Cd-substituted wurtzite ZnO (8.33% cation-site substitution), (0001) thin film under -3% biaxial strain, one quasirandom Zn₄₄Cd₄O₄₈ supercell, monodomain state by LDA (remark: the same calculation in r2SCAN+rVV10 missed its lab check; the gap is narrow, which makes responses unsure) => clamped-film piezoelectric coefficient d33,f along the film normal 3.56 pm/V
N-doped Pca2₁ HfO₂ with N substituting on 3.12% of the anion sublattice and compensating O vacancies on 1.56% of O sites, monodomain (001) film under -2% biaxial epitaxial strain, Hf₃₂O₆₁N₂ cell, long axis along 1, polarization (relative to fluorite) along 3 by LDA (remark: not checked against measurements) => clamped-film piezoelectric coefficient d33,f along the film normal -1.46 pm/V